{"compound": "NbO2", "system": "2D slab, uniaxial ε = +1.6% along the shortest lattice translation", "method": "rev-vdW-DF2", "remark": "doubtful: the cells may differ in a second way, such as a distortion that only some of them made, so their differences needn't come from the stated change", "N(E) within ~0.2 eV of E_F [states/eV per atom]": 0.652, "energy relative to the unstrained structure [meV/atom]": 1.440, "in-plane uniaxial stress (+ tensile, − compressive) [N/m]": 2.074}